{"formula": "Σ = 3 (111) symmetric tilt boundary about [1-10] in bcc tungsten decorated with interstitial boron", "case": "0 K tensile test normal to the grain boundary with no lateral cell relaxation, one B atom for every 0.17 nm² of boundary, 30-site bicrystal model measuring 4.5 Å in its narrowest direction with a boundary every 14 Å, original gauge length for strain taken as the clean bicrystal's length", "xc": "r2SCAN", "distance between the B-W neighbours that the load stretches most (at the highest stress) [Å]": 2.88, "radius of the largest void, to the nearest nucleus (at the highest stress) [Å]": 2.2, "largest lateral slip between neighbouring atoms (at the highest stress) [Å]": 0.6}